Computed values

compound, space group, system, theory, result
Zr2TiSiO8, Cmmm, -, rigid-ion Morse (force field), bulk modulus 266 GPa
In4Se3S, P3m1, -, DFT-LDA, E_f -0.54 eV/atom
TiRuWN3, Pm, on the lattice of TiTaWN3, r²SCAN+rVV10, density of states within about 0.4 eV of the Fermi energy 0.416 states/eV per atom
Mn6AgCu2O12, P-3, -, PBE+U, volume per atom 10.5 A^3/atom
CsAgF3, I4/mcm, +2.4% biaxial strain in the (001) plane, MS2, density of states within about 0.2 eV of the Fermi energy 0.211 states/eV per atom
GaSe, -, atomically thin sheet, PBE+D3(BJ), computed minimum vertical band gap 2.150 eV
TiSnSe4, P-3m1, -, PBE+D3(BJ), E_f -0.70 eV/atom
Sb3Te4, P6_3/m, -, DFT (r2SCAN), volume per atom 34.7 A^3/atom
YAlN2, R-3m, -, DFT (PBEsol), computed minimum vertical band gap 2.006 eV
SnO, -, atomically thin sheet, SevenNet-0 (machine-learned potential), wavenumber of the lowest-lying optical phonon at the Brillouin zone centre (negative if imaginary) 96.79 cm^-1
Ti3V2CN4, R-3m, -, MACE-MPA-0 (machine-learned potential), wavenumber of the lowest-lying optical phonon at the Brillouin zone centre (negative if imaginary) 96.25 cm^-1
CaNb2O6, P4_2/mnm, -, DFT (PBEsol), direction-averaged hole mass mh (harmonic mean) 2.411 m_0